Simulation summary

periclase (MgO), phosphorus interstitial defect ($\mathrm{P_{i}}$), charge +3 / PBEsol / d(P–O) for the 3 closest O atoms 1.63 Å / P–O stretching force constant for the 3 nearest O neighbors 19.9 eV/Å² / distance between P and its nearest Mg neighbour 2.17 Å / bond-stretching force constant k between P and its nearest Mg neighbor 18.4 eV/Å²
monoclinic HfO$_2$, phosphorus substituting for hafnium ($\mathrm{P_{Hf}}$), charge -1, P relaxed off the site / PBEsol / phosphorus–oxygen separation for the 7th closest O in the combined coordination environment of P and its unrelaxed site 2.76 Å / P–O stretching force constant for the 7th nearest O among the neighbors of P and of its initial site -0.4 eV/Å²